Calculated properties

Crystal, Functional, Result
Al(CH3CH(CH2)CH3)3I adsorbed on Al/Cu-terminated η2-CuAl(001) (axes b < c < a), rev-vdW-DF2, shortest bond from adsorbate C to surface Al 2.54 Å; shortest bond from adsorbate I to surface Al 2.74 Å; longest Al-C bond length within the adsorbate 2.06 Å; longest C-C bond length within the adsorbate 1.54 Å; Al-I bond length within the adsorbate 2.88 Å
Cp adsorbed on Al/Cu-terminated θ-CuAl2(101), rev-vdW-DF2, shortest bond from adsorbate C to surface Al 2.14 Å; shortest bond from adsorbate C to surface Cu 2.31 Å; longest C-C bond length within the adsorbate 1.45 Å
CH2N adsorbed on Al-terminated NiAl(100), rev-vdW-DF2, shortest bond from adsorbate C to surface Al 2.09 Å; shortest bond from adsorbate N to surface Al 1.86 Å; longest C-H bond length within the adsorbate 1.11 Å; C-N bond length within the adsorbate 1.46 Å